Computed values

Sr2ScGaS5 [#36], p-type carriers; HSE06 with spin–orbit coupling; S (900 K, doping 1e+18 cm⁻³) 740 μV K⁻¹; S (900 K, doping 1e+19 cm⁻³) 542 μV K⁻¹; S (900 K, doping 1e+20 cm⁻³) 346 μV K⁻¹; S (900 K, doping 1e+21 cm⁻³) 167 μV K⁻¹